First-principles data

When one impact of a neutral 15 eV Ar atom on GaN(0001) surface with Cl at three-quarter coverage with respect to the top Ga layer (perpendicular incidence, target point 0.1 Å from the highest Ga, line 1.78 Å from Cl lying 1.8 Å above the top and 1.85 Å from Cl lying 1.8 Å above the top, substrate at 0 K) is calculated with r2SCAN molecular dynamics (remark: one trajectory, not a mean), the maximum recoil energy of any Cl target atom is 2.04 eV.